First-principles data

Calculations on calcium orthogermanate (No. 62) with r2SCAN yield a formation energy from the elements of -2.8 eV atom⁻¹.